With PBEsol, we obtain for a (110) slab of Co3GaAl2 intermetallic (P4/mmm) (4.0 Å thick) (remark: doubtful) a net magnetic moment μ of 0.32 μ_B/atom. Calculations on a (10-10) slab of MnAl5 intermetallic (P6322) (4.1 Å thick) with PBEsol+SOC yield a net magnetic moment μ of 0.38 μ_B/atom. With PBEsol, we obtain for a (110)-oriented film of K2CuO2 (potassium copper oxide) (~11 Å thick, indexed on the ordered crystal's axes, outermost Cu replaced by Ni) a net magnetic moment μ of 0.30 μ_B/atom. Calculations on Fe2Co3Pt2 intermetallic (C2/m) with PBEsol yield a net magnetic moment μ of 1.58 μ_B/atom. With r2SCAN, we obtain for a (110)-oriented film of Co2Pt2NiAl intermetallic (thickness: approx. 8 Å) a net magnetic moment μ of 0.77 μ_B/atom. With HSE06, we obtain for the (100) surface of Na2Fe2OSe2 (I4/mmm) (8.0 Å film) a net magnetic moment μ of 1.14 μ_B/atom. With HSE06, we obtain for a (10-10) slab of MnPtF6 (manganese platinum fluoride) (R-3) (4.5 Å thick) (remark: not the ground state) a net magnetic moment μ of 0.46 μ_B/atom. With HSE06, we obtain for a (001) slab of Cs2MnSnTe4 (cesium manganese tin telluride) (Fddd) (19.0 Å thick) a net magnetic moment μ of 0.62 μ_B/atom.